DFT results

HfO2 in the tetragonal P42/nmc structure with Lu replacing 6.25% of the cations, charge-balanced by vacancies on 1.56% of the O sites, zero stress, one Hf30Lu2O63 special quasirandom structure (SQS)
functional: LDA
remark: not checked against measurements
average high-frequency dielectric constant ε_∞: 5.17